1. Pb4Cd2Te3Se3 in C2: hybrid DFT (HSE06) enthalpy of formation -0.50 eV per atom
2. TiAu4 in I4/m: PET-OMat-S (machine-learned potential) enthalpy of formation -0.31 eV per atom
3. InGaSe3 in P21/m: rVV10 enthalpy of formation -0.43 eV per atom
4. SbSe2 in R-3m: r2SCAN+rVV10 (remark: doubtful: it includes the strain energy of another functional's geometry) enthalpy of formation -0.18 eV per atom